Simulation summary

## α-cristobalite SiO2(101) with 4.9 single silanols per nm², band of the symmetric N-C stretch of CH3 bonded to N (2 modes per cell) at the reacting site after the step O-H* + Mo(NMe2)4 → O-Mo(NMe2)3* + HNMe2, 1.6 nm² cell
PBEsol results
remark: the product may have lower forms
mean length of the bonds involved in the stretch: 1.461 Å